Crystal, Space group, Method, Result
Ag5Gd2In3O10, R-3m, DFT-r2SCAN, largest site-resolved magnetic moment 6.83 μB; saturation magnetisation μ_0M_s 0.00 T; ferromagnetic stabilization energy relative to the lowest competing magnetic order -6 meV per magnetic atom
UHf2N2, "R-3m, rhombohedral", DFT-r2SCAN, cell volume per atom 15.2 Å³ per atom
NiCuZn2, I4/mmm, DFT-r2SCAN, crystallographic density Dx 8.76 g/cm^3; cohesive energy 3.04 eV atom⁻¹; N(EF) 0.396 per eV per atom
Ra2PdTeO6, "Fm-3m, cubic", DFT-HSE06, calculated Eg^dir 1.77 eV; crystallographic density Dx 8.84 g/cm^3
Tl2YCuTe3, P63/mmc, r2SCAN+rVV10, modulus of rigidity 19.6 GPa; modulus of elasticity in tension 50.2 GPa
FeHfF6, "P-1, triclinic", PBEsol+U+V, d-projected weight at the valence-band maximum (VBM) within PBEsol+U+V 85 %; mean linear-response U 7.13 eV; mean linear-response V (metal–ligand) 1.20 eV
CrNi3B4, "Pm, monoclinic", DFT-r2SCAN, cell volume per atom 8.0 Å³ per atom
BaCaLu2O5, "Cmcm, orthorhombic", DFT-HSE06, cell volume per atom 14.9 Å³ per atom
Rb2BeF4, "Pnma, orthorhombic", PBE0, net magnetic moment μ 0.00 μB/atom
CaZn2N2, "P6_3/mmc, hexagonal", DFT-r2SCAN, E_form -0.50 eV atom⁻¹
Gd5Mg2Ag10Cd3, I4/mmm, DFT-r2SCAN, largest site-resolved magnetic moment 7.22 μB; saturation magnetisation μ_0M_s 1.05 T; abs((N_↑ − N_↓)/(N_↑ + N_↓)) at EF 7 %; ferromagnetic stabilization energy relative to the lowest competing magnetic order 14 meV per magnetic atom
U2O3(PO4)2, I4/mmm, DFT-r2SCAN, net magnetic moment μ 0.00 μB/atom
Cu2Sc6S7, "R-3, rhombohedral", DFT-PBE, crystallographic density Dx 3.94 g/cm^3; cohesive energy 5.03 eV atom⁻¹; N(EF) 0.31 per eV per atom
Li3Co2(PO4)(P2O7), "P1, triclinic", r2SCAN+U, crystallographic density Dx 2.95 g/cm^3; decomposition energy ΔEd (compound minus competing phases) 34 meV/atom
TlMo2Cl7, "P-1, triclinic", r2SCAN+rVV10, crystallographic density Dx 4.56 g/cm^3; decomposition energy ΔEd (compound minus competing phases) 42 meV/atom; cohesive energy 3.59 eV atom⁻¹
GeNF, "Pca2_1, orthorhombic", r2SCAN+rVV10, calculated Eg^dir 3.58 eV